According to r2SCAN, Ti2In5C (P-3m1) has a density of 6.99 g/cm³, a cohesive energy of 3.97 eV/atom and a states at Fermi level of 0.39 per eV per atom.

At the PBEsol, quasi-harmonic to first order level, Ag6CdZn (Fm-3m) shows a mean linear thermal expansion at 300 K by PBEsol of 19.2 10⁻⁶/K and a mean Grüneisen parameter at 300 K by PBEsol of 2.59.

According to HSE06, NbSCl₃ (P2/c) has a theoretical least direct gap of 2.07 eV.

At the HSE06 level, PbPdO2 (Imma) shows a theoretical band gap of 0.91 eV.

According to HSE06, NaLaTe₂ (R3̄m) has a net moment of 0.00 μB per atom.

According to phonons alone in PBEsol, at 300 K, VGa₃ (I4/mmm) has a mean free path of electrons at 300 K of 21.4 nm.

According to r2SCAN+rVV10, MgTeSe (P2₁3) has a mass of the holes' large polaron of 0.769 mₑ, a Fröhlich coupling α of the holes of 0.73, a binding of the holes' large polaron of 24.6 meV, a mean energy of the longitudinal polar phonons of 33 meV and a static permittivity behind the polarons of 11.6.

At the HSE06 (with r2SCAN's spin-orbit coupling added) level, ordered GeI₀.₅Cl₁.₅ (Cm) (gap: HSE06, wavelength: 589, thickness: 500) shows a theoretical band gap with spin-orbit coupling of 1.66 eV and a theoretical excess of the least direct gap over the band gap with spin-orbit coupling of 0.01 eV.